Computed values

Task: estimate the PBEsol result for ZrO2:Sr (Pca2₁, 6.25% cation-site substitution, 3.12% of O sites vacant for charge balance) ((001) film at 0% biaxial strain, one quasi-random Zr30Sr2O62 cell, uniform polarization reversal with oxygen crossing the cation planes, through Pbcm) (remark: the same calculation in r2SCAN+rVV10 missed its lab check; real films switch at far lower fields).
Answer: intrinsic coercive field from the path's steepest slope (forward) 15.6 MV/cm and intrinsic coercive field from the path's steepest slope (backward) 15.7 MV/cm

Q: What does LDA give for Hf0.5Zr0.5O2:Ba (Pca2₁, 3.12% cation-site substitution, 1.56% of O sites vacant for charge balance) ((001) film at 0% biaxial strain, one quasi-random Zr16Hf15BaO63 cell, uniform polarization reversal through the tetragonal structure) (remark: the same calculation in r2SCAN+rVV10 missed its lab check; the tetragonal structure is no minimum here, so the path may pass by others; real films switch at far lower fields)?
A: The intrinsic coercive field from the path's steepest slope (forward) is 12.0 MV/cm and the intrinsic coercive field from the path's steepest slope (backward) is 5.4 MV/cm.

Task: estimate the r²SCAN result for HfO2:Ca (Pca2₁, 6.25% cation-site substitution, 3.12% of O sites vacant for charge balance) ((001) film at +2% biaxial strain, one quasi-random Hf30Ca2O62 cell, uniform polarization reversal with oxygen crossing the cation planes, through Pbcm) (remark: the same calculation in r2SCAN+rVV10 missed its lab check; real films switch at far lower fields).
Answer: intrinsic coercive field from the path's steepest slope (forward) 19.2 MV/cm and intrinsic coercive field from the path's steepest slope (backward) 19.1 MV/cm

Q: What does LDA give for Pca2₁ Hf0.5Zr0.5O2 with Al on 3.12% and P on 3.12% of the cation sites (stress-free, one quasi-random Hf15Zr15AlPO64 cell, uniform polarization reversal with oxygen crossing the cation planes, through Pbcm) (remark: the same calculation in r2SCAN+rVV10 missed its lab check; real films switch at far lower fields)?
A: The intrinsic coercive field from the path's steepest slope (forward) is 22.5 MV/cm and the intrinsic coercive field from the path's steepest slope (backward) is 25.5 MV/cm.

Q: What does r2SCAN+rVV10 give for Sc-doped wurtzite ZnO with Sc on 8.33% of cation sites and charge-compensating vacancies on 4.17% of cation sites (stress-free, one quasi-random Zn42Sc4O48 cell, uniform polarization reversal through the layered hexagonal structure) (remark: this method missed its lab check; real films switch at far lower fields)?
A: The intrinsic coercive field from the path's steepest slope (forward) is 9.7 MV/cm and the intrinsic coercive field from the path's steepest slope (backward) is 9.9 MV/cm.

Task: estimate the LDA result for wurtzite GaN with Mg on 16.7% of the cation sites and Hf on 16.7% of the cation sites ((0001) film at -2% biaxial strain, one quasi-random Ga32Mg8Hf8N48 cell, uniform polarization reversal through the layered hexagonal structure) (remark: the same calculation in r2SCAN+rVV10 missed its lab check; real films switch at far lower fields).
Answer: intrinsic coercive field from the path's steepest slope (forward) 35.9 MV/cm and intrinsic coercive field from the path's steepest slope (backward) 36.1 MV/cm

Q: What does LDA give for wurtzite-type ZnO with beryllium substituted on 25% of the cation sites ((0001) film at -2% biaxial strain, one quasi-random Zn36Be12O48 cell, uniform polarization reversal through the layered hexagonal structure) (remark: the same calculation in r2SCAN+rVV10 missed its lab check; real films switch at far lower fields)?
A: The intrinsic coercive field from the path's steepest slope (forward) is 44.8 MV/cm and the intrinsic coercive field from the path's steepest slope (backward) is 47.2 MV/cm.

Q: What does r²SCAN give for wurtzite-type ZnO with beryllium substituted on 8.33% of the cation sites ((0001) film at -2% biaxial strain, one quasi-random Zn44Be4O48 cell, uniform polarization reversal through the layered hexagonal structure) (remark: the same calculation in r2SCAN+rVV10 missed its lab check; real films switch at far lower fields)?
A: The intrinsic coercive field from the path's steepest slope (forward) is 39.5 MV/cm and the intrinsic coercive field from the path's steepest slope (backward) is 40.1 MV/cm.

Q: What does r²SCAN give for Pca2₁ Hf0.5Zr0.5O2 with Sr on 3.12% and W on 3.12% of the cation sites (stress-free, one quasi-random Hf15Zr15SrWO64 cell, uniform polarization reversal with oxygen crossing the cation planes, through Pbcm) (remark: the same calculation in r2SCAN+rVV10 missed its lab check; real films switch at far lower fields)?
A: The intrinsic coercive field from the path's steepest slope (forward) is 16.9 MV/cm and the intrinsic coercive field from the path's steepest slope (backward) is 18.2 MV/cm.

Q: What does PBEsol give for polar orthorhombic (Pca21) ZrO2 with Ti on 12.5% of the cation sites ((001) film at -2% biaxial strain, one quasi-random Zr28Ti4O64 cell, uniform polarization reversal through the tetragonal structure) (remark: the same calculation in r2SCAN+rVV10 missed its lab check; real films switch at far lower fields)?
A: The intrinsic coercive field from the path's steepest slope (forward) is 9.3 MV/cm and the intrinsic coercive field from the path's steepest slope (backward) is 14.3 MV/cm.

Q: What does r²SCAN give for polar orthorhombic (Pca21) HfO2 with La on 6.25% of the cation sites and H on 3.12% of the anion sites (stress-free, one quasi-random Hf30La2O62H2 cell, uniform polarization reversal with the polar and spacer layers swapping roles) (remark: the same calculation in r2SCAN+rVV10 missed its lab check; real films switch at far lower fields)?
A: The intrinsic coercive field from the path's steepest slope (forward) is 14.9 MV/cm and the intrinsic coercive field from the path's steepest slope (backward) is 10.1 MV/cm.

Task: estimate the r2SCAN+rVV10 result for (Mg, Hf)-codoped w-AlN with Mg on 16.7% and Hf on 16.7% of cation sites ((0001) film at -3% biaxial strain, one quasi-random Al32Mg8Hf8N48 cell, uniform polarization reversal through the layered hexagonal structure) (remark: this method missed its lab check; real films switch at far lower fields).
Answer: intrinsic coercive field from the path's steepest slope (forward) 38.1 MV/cm and intrinsic coercive field from the path's steepest slope (backward) 37.7 MV/cm

Task: estimate the r2SCAN+rVV10 result for Pca2₁ HfO2 with Al on 3.12% and V on 3.12% of the cation sites (stress-free, one quasi-random Hf30AlVO64 cell, uniform polarization reversal with the polar and spacer layers swapping roles) (remark: this method missed its lab check; real films switch at far lower fields).
Answer: intrinsic coercive field from the path's steepest slope (forward) 11.2 MV/cm and intrinsic coercive field from the path's steepest slope (backward) 10.7 MV/cm

Q: What does PBEsol give for polar orthorhombic (Pca21) HfO2 with Eu on 12.5% of the cation sites and compensating vacancies on 3.12% of the O sites (stress-free, one quasi-random Hf28Eu4O62 cell, uniform polarization reversal with oxygen crossing the cation planes, through Pbcm) (remark: the same calculation in r2SCAN+rVV10 missed its lab check; real films switch at far lower fields)?
A: The intrinsic coercive field from the path's steepest slope (forward) is 22.1 MV/cm and the intrinsic coercive field from the path's steepest slope (backward) is 29.7 MV/cm.

Task: estimate the PBEsol result for (Mg, Sn)-codoped w-AlN with Mg on 16.7% and Sn on 16.7% of cation sites (stress-free, one quasi-random Al32Mg8Sn8N48 cell, uniform polarization reversal through the layered hexagonal structure) (remark: the same calculation in r2SCAN+rVV10 missed its lab check; real films switch at far lower fields).
Answer: intrinsic coercive field from the path's steepest slope (forward) 24.3 MV/cm and intrinsic coercive field from the path's steepest slope (backward) 23.2 MV/cm

Task: estimate the PBEsol result for polar orthorhombic (Pca21) HfO2 with uncompensated vacancies on 3.12% of the O sites ((111) film at +2% biaxial strain, Hf32O62 cell, uniform polarization reversal through the tetragonal structure) (remark: the same calculation in r2SCAN+rVV10 missed its lab check; the tetragonal structure is distorted; real films switch at far lower fields).
Answer: intrinsic coercive field from the path's steepest slope (forward) 14.3 MV/cm and intrinsic coercive field from the path's steepest slope (backward) 16.0 MV/cm